Simulation summary

According to r2SCAN, Ag2AuIn (space group I4/mmm) has a total magnetic moment per atom of 0.00 Bohr magnetons per atom.